First-principles data

amorphous SiO2 film surface with an areal OH density of 4.1/nm², reaction O-H* + Mo(PhEt)2 → O-Mo(PhEt)(PhEt·H)* (Mo(PhEt)2 = bis(ethylbenzene)molybdenum) at a full inhibitor layer of bis(dimethylamino)dimethylsilane (bound by SiMe2(NMe2)2 + H* → SiC4H12N* + C2H7N; 2.1 per nm²), less one molecule per cell,, 1.45 nm² periodic slab model by optB88-vdW//r2SCAN+rVV10 (remark: not checked against measurements; a lower path may exist; a spectator ligand has slipped on or left its metal; an unconfirmed saddle; one patch of a glass that a learned potential made; the reference layer relaxed to a lower form; the slab has a lower form) → energy of the transition state with respect to the separated reactants 1.18 eV, energy barrier with respect to the adsorbed state 2.45 eV, ETS(inhibited) − ETS(uninhibited), each at its best site 1.68 eV